First-principles data

| compound | symmetry | system | method | remark | result |
|---|---|---|---|---|---|
| CaZn5O6 | P3m1 | - | revPBE+D3(BJ) | - | hole effective mass mh* harmonically averaged over directions 0.858 mₑ |
| SnGeSTe | R3m | applied [1-100]–[0001] shear of +3.38% | r2SCAN+rVV10 | - | hole effective mass mh* harmonically averaged over directions 0.102 mₑ; strain energy per atom 3.186 meV per atom; τ_shear 1.155 GPa |
| Mg2CdZnS4 | Pm | biaxial ε∥ = +2.25%, (010) plane | GGA-PBEsol | - | hole effective mass mh* harmonically averaged over directions 0.447 mₑ; strain energy per atom 6.913 meV per atom; average in-plane normal stress (+ tensile, − compressive) 2.318 GPa |
| Ba2ZrTiO6 | I4/mmm | using the Ba2ZrPbO6 cell parameters | GGA-PBEsol | doubtful | hole effective mass mh* harmonically averaged over directions 1.296 mₑ |
| Cs2Sn2Cl3I3 | P-4m2 | - | GGA-PBE | - | hole effective mass mh* harmonically averaged over directions 0.095 mₑ |
| MoSeTe | - | sheet | GGA-PBE | - | hole effective mass mh* harmonically averaged over directions 0.818 mₑ; in-plane ⟨Y2D⟩ 90.48 N/m |
| BaCd2P2 | P-3m1 | biaxial ε∥ = +1%, (11-20) plane | PW91 | - | hole effective mass mh* harmonically averaged over directions 0.160 mₑ |
| GeSiO4 | P-6m2 | at 2 GPa | r²SCAN | doubtful | hole effective mass mh* harmonically averaged over directions 1.845 mₑ |
| Ge3Si7 | R3m | +1.6% biaxial strain in the (010) plane, other dimensions held | GGA-PBEsol | doubtful: the gap is so narrow that the bands may be inverted | hole effective mass mh* harmonically averaged over directions 0.143 mₑ |
| CsNaF2 | R-3m | - | WC | doubtful | hole effective mass mh* harmonically averaged over directions 2.161 mₑ |
| rhombohedral lithium metaniobate | R3c | +2% [11-20] uniaxial strain | GGA-PBEsol | doubtful | hole effective mass mh* harmonically averaged over directions 1.957 mₑ |
| GeSb2S2Te2 | - | sheet | r²SCAN | - | hole effective mass mh* harmonically averaged over directions 1.633 mₑ |
| OsGa3 | P42/mnm | - | vdW-DF-cx | - | hole effective mass mh* harmonically averaged over directions 0.365 mₑ |
| Sc2In3Al2N7 | R3m | +1% uniaxial strain along [0001] | GGA-PBEsol | - | hole effective mass mh* harmonically averaged over directions 0.583 mₑ; strain energy per atom 1.249 meV per atom; uniaxial tensile stress (negative in compression) 3.826 GPa |
| Li2AsPS6 | Cm | - | GGA-PBE | doubtful | hole effective mass mh* harmonically averaged over directions 1.147 mₑ |
| Mg3ZnO4 | Pmmm | applied [001]–[100] shear of +3.38% | PBE+D3(BJ) | - | hole effective mass mh* harmonically averaged over directions 1.455 mₑ |
| MoSSe | - | sheet, uniaxial strain εyy = -0.8%, y in-plane and ⊥ shortest lattice vector | DFT-LDA | - | hole effective mass mh* harmonically averaged over directions 0.675 mₑ; strain energy per atom 0.839 meV per atom; uniaxial membrane stress (negative in compression) -1.048 N/m |
| Tl2CsScF6 | I4/m | - | GGA-PBEsol | - | hole effective mass mh* harmonically averaged over directions 1.435 mₑ |
| La2ZnSnO6 | P4/mmm | - | GGA-PBEsol | doubtful | hole effective mass mh* harmonically averaged over directions 0.677 mₑ |
| vacancy-ordered double perovskite cesium hexachlorostannate(IV) | - | +1.6% [001] uniaxial strain | DFT-LDA | doubtful | hole effective mass mh* harmonically averaged over directions 1.300 mₑ |
| hexagonal boron nitride | - | biaxial ε∥ = +1.5%, (0001) plane | GFN1-xTB (tight binding) | doubtful | hole effective mass mh* harmonically averaged over directions 1.286 mₑ |
| GdGa3O6 | Cm | - | GGA-PBEsol | - | hole effective mass mh* harmonically averaged over directions 1.484 mₑ; highest spin magnetic moment among all atomic sites 6.769 μ_B |
| cubic perovskite potassium tantalum oxide | - | -3% [111] uniaxial strain | GGA-PBEsol | doubtful | hole effective mass mh* harmonically averaged over directions 1.504 mₑ |
| tantalum(V) oxide (Ta2O5) | Cmmm | biaxial ε∥ = -1%, (001) plane | GGA-PBEsol | - | hole effective mass mh* harmonically averaged over directions 2.134 mₑ; strain energy per atom 5.675 meV per atom; average in-plane normal stress (+ tensile, − compressive) -6.335 GPa |